Crystal	Symmetry	Case	observed	Functional	Remark	Result
C3ClN	P2_1/m	-	-	rev-vdW-DF2	doubtful	harmonic mean of the directional hole effective masses 1.482 mₑ
Na2AuCoO4	Pm	-1% biaxial strain in the (100) plane	-	GGA-PBEsol	doubtful	harmonic mean of the directional hole effective masses 4.126 mₑ
15R-SiC	R3m	-1.6% uniaxial strain along [1-100]	unstrained SiC (alpha, wurtzite, P63mc): hole mass 1 m_e (300 K)	LDA	-	harmonic mean of the directional hole effective masses 0.724 mₑ
CdZnGeSe4	I-4	-4.5% biaxial strain parallel to (001), zero out-of-plane strain	-	TASK	doubtful	harmonic mean of the directional hole effective masses 0.704 mₑ
C6H4BBrO2	C2/c	-1.5% biaxial strain parallel to (001)	-	HSE06+D3	doubtful	harmonic mean of the directional hole effective masses 2.897 mₑ
Mg4CdHgBe2Se8	Pm	-	-	r²SCAN	-	harmonic mean of the directional hole effective masses 0.432 mₑ
C4H7I2NS2	Cc	-	-	rVV10	doubtful	harmonic mean of the directional hole effective masses 3.806 mₑ
Na3Mn2BiO6	C2	+1.5% biaxial strain in the (001) plane	-	EV93	doubtful	harmonic mean of the directional hole effective masses 1.914 mₑ
NaCaLuH6	P-6	+1.6% biaxial strain parallel to (11-20)	-	HSE	doubtful	harmonic mean of the directional hole effective masses 1.159 mₑ
ordered MgGeS1.5Se0.5	R-3m	-	-	GGA-PBEsol	-	harmonic mean of the directional hole effective masses 0.441 mₑ
Na2Li2HfS2O2	C2/m	-	-	SCAN	-	harmonic mean of the directional hole effective masses 0.665 mₑ
ordered InSb2O4Br0.5Cl0.5	I4/mmm	-	-	r²SCAN	-	harmonic mean of the directional hole effective masses 0.733 mₑ
Sr3ZnSb2O9	P-3m1	-	-	GGA-PBEsol	doubtful	harmonic mean of the directional hole effective masses 0.976 mₑ
Be2CuScTe4	I-42m	on the lattice of Be2CuGaTe4	-	LDA	-	harmonic mean of the directional hole effective masses 0.704 mₑ
WSSe	P-6m2	+0.5% biaxial strain parallel to (0001)	-	GLLB-SC	-	harmonic mean of the directional hole effective masses 0.728 mₑ
hexagonal diamond Si	-	under +1.5% shear between [0001] and [1-100]	unstrained Si (phase not stated): hole mass 0.16 m_e (lowest hole mass)	MS0	-	harmonic mean of the directional hole effective masses 0.309 mₑ; strain energy E_s 0.846 meV/atom; shearing stress (τ) 0.902 GPa
ordered Mg0.6Hg0.4Se0.2Te0.8	R3m	-1% biaxial strain parallel to (0001)	-	r²SCAN	-	harmonic mean of the directional hole effective masses 0.237 mₑ; strain energy E_s 1.579 meV/atom; mean biaxial stress (tension positive) -0.763 GPa
Mg2Sb2O7	P-1	-	-	GGA-PBEsol	doubtful	harmonic mean of the directional hole effective masses 5.652 mₑ
NaMg3CdP3	Pmm2	-	-	mBEEF	-	harmonic mean of the directional hole effective masses 0.532 mₑ
rhombohedral Al4C3	R-3m	+3.6% shear strain between [1-100] and [11-20]	-	GGA-PBEsol	-	harmonic mean of the directional hole effective masses 0.691 mₑ; strain energy E_s 4.877 meV/atom; shearing stress (τ) 3.777 GPa
Pb2HFBr2	P-4m2	-	-	MS2	-	harmonic mean of the directional hole effective masses 0.531 mₑ
C2N2O	Cmce	-	-	rVV10	doubtful	harmonic mean of the directional hole effective masses 2.068 mₑ
Be3Zn4S5Se2	R3m	+4.5% shear strain between [1-100] and [0001]	-	r²SCAN	-	harmonic mean of the directional hole effective masses 0.512 mₑ; strain energy E_s 4.147 meV/atom; shearing stress (τ) 1.641 GPa
Li4Nb4SO7	Cm	+2.25% biaxial strain parallel to (001), zero out-of-plane strain	-	GGA-PBEsol	-	harmonic mean of the directional hole effective masses 0.693 mₑ; strain energy E_s 9.611 meV/atom; mean biaxial stress (tension positive) 6.789 GPa
Al3Ga3S6TeSe2	Cm	-	-	GGA-PBEsol	-	harmonic mean of the directional hole effective masses 0.709 mₑ
SrSn2Te3	Immm	-	-	GGA-PBEsol	-	harmonic mean of the directional hole effective masses 0.124 mₑ; polycrystalline shear modulus in the Voigt-Reuss-Hill approximation 22.25 GPa; E_VRH 56.82 GPa; Hill-averaged Poisson ratio 0.277; v_L (polycrystal) 3.491 km/s
C28H30O2S2	P-1	under 4 GPa	-	SCC-DFTB+LJ (tight binding)	doubtful	harmonic mean of the directional hole effective masses 3.756 mₑ
ordered Ga0.4Al0.6As0.2Sb0.8	Cm	-	-	GGA-PBEsol	-	harmonic mean of the directional hole effective masses 0.108 mₑ
pyrite PtN2	-	+1.5% strain applied along the [001] axis	-	GGA-PBEsol	doubtful	harmonic mean of the directional hole effective masses 0.253 mₑ
TlPbI3	Cmcm	-	-	GGA-PBEsol	doubtful	harmonic mean of the directional hole effective masses 0.636 mₑ
Cu2TiSe2Te	Imm2	-	-	GGA-PBEsol	doubtful: the gap is so narrow that the bands may be inverted	harmonic mean of the directional hole effective masses 0.531 mₑ
Ga2BiSbO8	Immm	-	-	r²SCAN	-	harmonic mean of the directional hole effective masses 1.367 mₑ; polycrystalline shear modulus in the Voigt-Reuss-Hill approximation 95.50 GPa; E_VRH 246.8 GPa; Hill-averaged Poisson ratio 0.292; v_L (polycrystal) 6.660 km/s